DFT results

α-Ga2O3 in R-3c (+0.75% uniaxial strain along [1-100]) was studied in GGA-PBEsol (remark: doubtful), where its hole effective mass (harmonic mean over directions) equals 1.367 m0.
Within GLLB-SC, AlB$_2$N$_3$ in Cmcm, orthorhombic (remark: doubtful) is found to have a hole effective mass (harmonic mean over directions) of 1.217 m0.
tetragonal copper(I) tetraiodomercurate(II) (under biaxial strain of -1.2% in the (100) plane) was studied in r²SCAN, where its hole effective mass (harmonic mean over directions) equals 0.521 m0, its E$_{strain}$ equals 0.795 meV atom⁻¹ and its average in-plane normal stress (+ tensile, − compressive) equals -0.285 GPa.
K5AuO2I2 in Pbam (at 2 GPa) was studied in GGA-PBEsol (remark: doubtful: the result may have an error that comes from the set-up or the analysis), where its hole effective mass (harmonic mean over directions) equals 4.316 m0.
wolframite nickel tungstate (-1.5% axial strain in the [001] direction) was studied in PBEsol+U (remark: doubtful), where its hole effective mass (harmonic mean over directions) equals 1.595 m0.
Within r²SCAN, an ultrathin sheet of Bi$_2$InSbS$_6$ is found to have a hole effective mass (harmonic mean over directions) of 0.872 m0.
Within GGA-PBE, PbZn4S5 in I-4m2 (remark: doubtful) is found to have a hole effective mass (harmonic mean over directions) of 0.405 m0.
LaLuAl$_2$O$_6$ in I$\bar{4}$2m, tetragonal (under biaxial strain of +1% in the (001) plane) was studied in GGA-PBE (remark: doubtful), where its hole effective mass (harmonic mean over directions) equals 1.216 m0.
Within revPBE, hexagonal boron nitride (-2.4% [11$\bar{2}$0] uniaxial strain, lateral dimensions fixed) (remark: doubtful) is found to have a hole effective mass (harmonic mean over directions) of 0.907 m0.
ordered Ba$_{0.5}$Sr$_{0.5}$WO$_4$ in I$\bar{4}$, tetragonal was studied in LAK, where its hole effective mass (harmonic mean over directions) equals 2.748 m0.
Within GGA-PBE, KSbSe$_2$ in P2/c, monoclinic (+4.5% axial strain in the [001] direction) (remark: doubtful) is found to have a hole effective mass (harmonic mean over directions) of 1.596 m0.
Within r²SCAN, Sr2TiSnO6 in Pmm2 (on the lattice of Ba2TiSnO6) (remark: doubtful) is found to have a hole effective mass (harmonic mean over directions) of 1.201 m0.